DFT results

Within r2SCAN+rVV10, intermetallic TaNiGa (space group Cmcm) (without spin polarization) is found to have a calculated density of 12.58 g/cm³, a cohesive energy of the solid of 5.83 eV per atom and a total density of states (TDOS) at EF of 0.743 per eV per atom.

Within DFT (r2SCAN), UMo2B6 (space group Immm) is found to have a calculated density of 8.88 g/cm³, a formation energy with respect to competing phases of 35 meV per atom, a cohesive energy of the solid of 6.50 eV per atom and a total density of states (TDOS) at EF of 0.34 per eV per atom.

Within DFT (r2SCAN), the lutetium iron phosphide LuFe4P2 (space group P42/mnm) is found to have a calculated density of 8.10 g/cm³, a cohesive energy of the solid of 4.88 eV per atom and a total density of states (TDOS) at EF of 0.542 per eV per atom.

Within DFT (r2SCAN), intermetallic FeCo4Al3 (space group Im-3m) is found to have a calculated density of 6.85 g/cm³, a formation energy with respect to competing phases of 35 meV per atom, a cohesive energy of the solid of 4.72 eV per atom and a total density of states (TDOS) at EF of 0.37 per eV per atom.

Within r2SCAN+rVV10, C8P4S3 (space group Cm) is found to have a calculated density of 1.89 g/cm³, a formation energy with respect to competing phases of 23 meV per atom, a cohesive energy of the solid of 5.72 eV per atom and a total density of states (TDOS) at EF of 0.00 per eV per atom.

Tm2Lu4S9 (space group P1) was studied in DFT (r2SCAN), where its calculated density equals 6.10 g/cm³ and its formation energy with respect to competing phases equals 30 meV per atom.

Cs2RbCrO4 (space group Pmmn) was studied in r2SCAN+U, where its calculated density equals 4.31 g/cm³ and its formation energy with respect to competing phases equals 15 meV per atom.

the hafnium zirconium nitride Hf3Zr3N (space group P31m) was studied in DFT (PBEsol), where its calculated density equals 10.01 g/cm³ and its total density of states (TDOS) at EF equals 0.98 per eV per atom.